Simulation summary

crystal; system; functional; remark; result
amorphous SiO2 with 4.1 OH per nm²; "reaction O-[C3H9Si]* + Si(OH)(OtBu)3 → O-Si(OtBu)3* + [C3H9Si]OH (Si(OH)(OtBu)3 = tris(tert-butoxy)(hydroxy)silane) at a full inhibitor layer of (dimethylamino)trimethylsilane (bound by SiMe3(NMe2) + H* → SiC3H9* + C2H7N; 2.8 per nm²), less one molecule per cell,, 1.45 nm² cell"; r2SCAN+rVV10; "not checked against measurements; one patch of a glass that a learned potential made; the slab has a lower form"; "reaction energy to the adsorbed products, relative to the separated reactants 0.08 eV; overall reaction energy, separated reactants to separated products 0.36 eV"
amorphous HfO2 surface with an OH density of 6.7 nm⁻²; "reaction O-H* + MoO2Cl2 → O-MoO2Cl* + HCl at a full inhibitor layer of 3-hexyne (bound by hexyne + H* → C6H11*; 2.5 per nm²), less one molecule per cell,, 1.19 nm² surface unit cell"; r2SCAN+rVV10; "not checked against measurements; one patch of a glass that a learned potential made"; "reaction energy to the adsorbed products, relative to the separated reactants -1.11 eV; overall reaction energy, separated reactants to separated products -0.56 eV"
clean Ru(0001) surface; "reaction Ru(acac)2(CO)2 → Ru(acac)2(CO)* + CO* (Ru(acac)2(CO)2 = bis(acetylacetonato)dicarbonylruthenium) at a full inhibitor layer of acetylacetone (enol) (bound by Hacac → C5H7O2* + ½ H2; 2.5 per nm²), 1.57 nm² surface unit cell"; r2SCAN+rVV10; "not checked against measurements; other bonds change too"; reaction energy to the adsorbed products, relative to the separated reactants 0.17 eV